Calculated properties

| formula | symmetry | case | functional | result |
|---|---|---|---|---|
| cubic Ba₂TiSnO₆ | #225 | temperature: 600, doping: 21 | r2SCAN with spin-orbit coupling | electron conductivity effective mass at n = 10²¹ cm⁻³ and 600 K 4.93 m_e; doping-optimized n-type power factor at 600 K for a 10 fs scattering time 39.4 μW/(cm K²); doping-optimised n-type power factor along the most favourable axis at 600 K for a 10 fs scattering time 39.4 μW/(cm K²); conductivity effective mass m*c at 600 K for a hole concentration of 10²¹ cm⁻³ 2.11 m_e; maximum p-type power factor at 600 K (τ = 10 fs) 62.1 μW/(cm K²); p-type PF_max (best axis, 600 K, τ = 10 fs) 62.1 μW/(cm K²) |
| trigonal CeCu₂P₂ | #164 | temperature: 600, doping: 21 | DFT (r2SCAN) | electron conductivity effective mass at n = 10²¹ cm⁻³ and 600 K 37.38 m_e; Nv*K* (n-type, n = 10²¹ cm⁻³, T = 600 K) 0.2; doping-optimised n-type power factor along the most favourable axis at 600 K for a 10 fs scattering time 4.6 μW/(cm K²); conductivity effective mass m*c at 600 K for a hole concentration of 10²¹ cm⁻³ 1.49 m_e; Fermi surface complexity factor at a hole concentration of 10²¹ cm⁻³ and 600 K 7.1; p-type PF_max (best axis, 600 K, τ = 10 fs) 88.1 μW/(cm K²) |
| cubic RbNbCl₆ | #216 | temperature: 600, doping: 21 | DFT (r2SCAN) | electron conductivity effective mass at n = 10²¹ cm⁻³ and 600 K 3.38 m_e; Nv*K* (n-type, n = 10²¹ cm⁻³, T = 600 K) 1.5; doping-optimised n-type power factor along the most favourable axis at 600 K for a 10 fs scattering time 30.5 μW/(cm K²); conductivity effective mass m*c at 600 K for a hole concentration of 10²¹ cm⁻³ 2.72 m_e; Fermi surface complexity factor at a hole concentration of 10²¹ cm⁻³ and 600 K 2.3; p-type PF_max (best axis, 600 K, τ = 10 fs) 40.2 μW/(cm K²) |